{"formula": "BaV8O21", "sg": "P-1", "case": "Si on V's site", "xc": "the study of a defect (r2SCAN, against HSE06's band edges)", "defect formation energy for a midgap Fermi level, minimized over the allowed atomic chemical potentials [eV]": 2.00}
{"formula": "alpha-SrSiO3", "case": "H_i center", "xc": "the study of a defect (r2SCAN, against HSE06's band edges)", "defect formation energy for a midgap Fermi level, minimized over the allowed atomic chemical potentials [eV]": 1.12}
{"formula": "Ag2CdSiSe3S", "sg": "Cm", "case": "P on S's site", "xc": "the study of a defect (r2SCAN+rVV10, against HSE06's band edges)", "defect formation energy for a midgap Fermi level, minimized over the allowed atomic chemical potentials [eV]": 0.71}
{"formula": "monoclinic ZrO2", "case": "In_Zr center", "xc": "the study of a defect (r2SCAN, against HSE06's band edges)", "defect formation energy for a midgap Fermi level, minimized over the allowed atomic chemical potentials [eV]": 0.40}